| Crystal | Space group | Method | Volume [Å³ per atom] |
|---|---|---|---|
| Ruddlesden-Popper Sr2MoO4 | - | DFT (PBEsol) | 13.8 |
| CaMgSi2N4 | I-4 | r2SCAN meta-GGA | 11.3 |
| HfRuBi | F-43m | r2SCAN meta-GGA | 21.8 |
| ZnGeTeO6 | P312 | r2SCANh | 10.7 |